With r2SCAN+rVV10, we obtain for ordered In$_{0.5}$Al$_{0.25}$Ga$_{0.25}$Te (space group P3m1) (remark: doubtful: it includes the strain energy of another functional's geometry) a ΔE$_{mix}$ vs. P$\bar{6}$m2 InGaTe$_{2}$ and P$\bar{6}$m2 InAlTe$_{2}$ of -4.519 meV/atom.